Computed values

[DFT-PBEsol] GeLiLuPd (#216): m_e* = 0.32 m0
[r²SCAN+D3(BJ)] PtSSe (P3m1): volume = 19.8 A^3/atom
[DFT-PBEsol] BaPPt2 (#141), ε_biax = +3% in the (110) plane: calculated band gap = 0.00 eV
[DFT-PBEsol] AuPd2Te6 (#163): E_form = -0.28 eV per atom